DFT results

r²SCAN predicts that SrCa2Pd7B2 (space group R-3m) has a colour CIELAB (L*) of 80, a colour CIELAB (a*) of -3, a colour CIELAB (b*) of 6 and a colour CIELAB (C*) of 7. r²SCAN gives Cs3Ba(AsO4)2 (space group C2/m) a net magnetic moment of 0.07 μB/atom.